Simulation summary

Calculations on a (001)-oriented surface of erbium phosphide (ErP) [Fm-3m, no. 225] (5.6-Å-thick slab) with r2SCAN (remark: not the ground state) yield a calculated band-gap energy of 0.00 eV.
Calculations on a Zn dopant on a Cu site (ZnCu) in cuprite copper(I) oxide (substituted fraction x = 1/16) with PBEsol yield a cell parameter a of 4.259 Å, an average distance from the dopant site to its 2 nearest neighbors of 1.963 Å and a relative change in volume per atom of 0.657 %.
With r2SCAN, we obtain for a neutral Ni vacancy in half-Heusler LuNiSb [F-43m] (24-atom cell) an average outward relaxation of the first-neighbor shell around the defect of -0.034 Å and a maximum host-atom displacement of 0.128 Å.
With PBEsol, we obtain for a (111) film of SrF2 (about 10 Å thick, with H for the outermost F) a thickness t measured between outermost atomic centres of 8.348 Å and a substituent–host NN distance in the slab of 2.501 Å.
With PBE0@PBE, we obtain for a (001)-oriented surface of potassium fluoride (KF) [Fm-3m, no. 225] (10.8-Å-thick slab) a calculated band-gap energy of 7.77 eV. As measured, bulk KF (rock salt, Fm-3m) has a band gap of 10.8 eV (mostly low-temperature values).
Calculations on a sheet of ZrMoSe2Te2 [Pm] (1 layer) with r2SCAN+rVV10 yield an energy of cleavage of 0.34 J m-2.
Calculations on a neutral vacancy on the Al sublattice (VAl) (site 3 of 3) in Al2Mg [Cmmm, no. 65] (36-atom host supercell, Mg-rich regime) with r2SCAN yield a ΔE_f of 0.86 eV.
Calculations on a sheet of As [Cmce] (3 layers) with rev-vdW-DF2 yield a vacuum work function of 4.46 eV. When As (R-3m) is measured, the work function is 4.79 eV (photoelectric).
With vdW-DF-C09, we obtain for ordered In0.5Ga0.5Se (110) [P4/mmm, no. 123] (5.8-Å-thick slab) a vacuum work function of 4.62 eV.
With PBE+D3(BJ), we obtain for ordered Ga0.5Al0.25In0.25As0.5Sb0.5 [Pm, no. 6] (remark: doubtful: it includes the strain energy of another functional's geometry) an E_form of -0.18 eV per atom.
Calculations on ordered NbAs0.5P0.5 (010) [Imm2, no. 44] (3.4-Å-thick slab) with LDA yield an E_vac − E_CBM of 5.06 eV.
With HSE06, we obtain for ordered ScAl0.5Ga0.5O3 [R3, no. 146] (remark: doubtful: it includes the strain energy of another functional's geometry) an alloy formation enthalpy from the R3 parent compounds Sc3GaO6 and Al3GaO6 of 18.25 meV per atom.
Calculations on Al2GaLi3O6 [C2/m, no. 12] with revPBE (remark: doubtful: it includes the strain energy of another functional's geometry) yield an E_form of -2.26 eV per atom.
Calculations on ordered ZnS0.5Se0.5 (11-20) [R3m, no. 160] (3.9-Å-thick slab) with PBEsol yield an E_surf of 0.36 J m-2.
Calculations on a (110)-cut slab of niobium (Nb) (with a thickness of about 12 Å) with WC yield a density of states N(E) averaged over approximately E_F ± 0.2 eV of 1.425 states/eV per atom.
Calculations on a Cd dopant on an Al site (CdAl) in B2 ruthenium aluminide [Pm-3m, no. 221] (substituted fraction x = 1/16) with PBEsol yield a density of states N(E) averaged over approximately E_F ± 0.4 eV of 0.768 states/eV per atom.
Calculations on Zr3TeS2 [R32] with PET-MAD-S 1.6 (machine-learned potential) yield an atomic volume of 20.2 Å³ per atom.
Calculations on a neutral Ga vacancy in Li2RhGa [F-43m] (32-atom cell) with PBE yield a density of states N(E) averaged over approximately E_F ± 0.4 eV of 0.316 states/eV per atom.
Calculations on a neutral C interstitial in TaWB2 [R-3m] (28-atom cell, from the pure elements) with PET-MAD-S 1.6 (machine-learned potential) yield a ΔE_f of 1.98 eV.
Calculations on an Al dopant on a Si site (AlSi) (site 1 of 2) in TiSi2TaC4 [P3m1, no. 156] (x_Al = 12.5%) with PBE yield a cell parameter a of 3.253 Å, a cell length c of 10.73 Å, an average distance from the dopant site to its 4 nearest neighbors of 2.030 Å and a relative change in volume per atom of 0.943 %.
With PBEsol, we obtain for ordered Hf0.8Ti0.2N (110) [I4/mmm, no. 139] (4.5-Å-thick slab) a vacuum work function of 2.85 eV.
With rVV10, we obtain for a sheet of ScSbSeTe2 [R3m] (1 layer) (remark: doubtful) an ionization potential (IP) of 5.16 eV.
Calculations on Mo2WNbS8 [Pmm2, no. 25] with LAK (remark: doubtful) yield a density of states N(E) averaged over approximately E_F ± 0.4 eV of 0.221 states/eV per atom.
Calculations on a neutral Hf-on-Ti antisite (site 2 of 2) in HfZrTi2O8 [Pmm2] (24-atom cell) with PBE yield an average outward relaxation of the first-neighbor shell around the defect of 0.087 Å and a maximum host-atom displacement of 0.141 Å.